First-principles data

1. amorphous oxide of In and Ga in the atomic ratio 1:2, O atom (bonded to 1 In and 2 Ga; 3.65 Å from the defect) at an O vacancy (charge +2; the missing O was bonded to 3 Ga; nearest metals Ga at 2.2 Å, Ga at 2.6 Å, Ga at 2.6 Å, Ga at 3.1 Å and Ga at 3.2 Å): r²SCAN (remark: not checked against measurements; a learned potential made the glass; includes a lasting rearrangement of the glass; without the cell's charged background, about 0.2 eV higher per unit of positive charge; with the core hole its sign may differ) O 1s BE shift (initial state only) vs. mean O BE of the defect-free film -0.21 eV, change in the atom's initial-state O 1s binding energy on introducing the defect 0.08 eV
2. OSG network (SiCOH) of composition Si$_{22}$C$_{22}$O$_{33}$H$_{66}$ with as many CH3 groups as silicon atoms, reaction Si-O + CH3OH → Si-OCH3 + H-O of one molecule with one Si-O bond, at one 1.63 Å bond picked as typical, with the attacked Si bonded to 3 O and 1 C, and the leaving O to 2 Si at an angle of 148° to the bond: r²SCAN+rVV10 (remark: the glass is a bond-switching model) zero-point energy correction to the pre-reaction complex energy (relative to the free gas and the empty glass) 0.07 eV, transition-state ΔZPE with respect to the free molecule and the bare glass -0.02 eV, zero-point vibrational energy correction to the reaction energy (isolated molecule and bare glass as reactants) 0.07 eV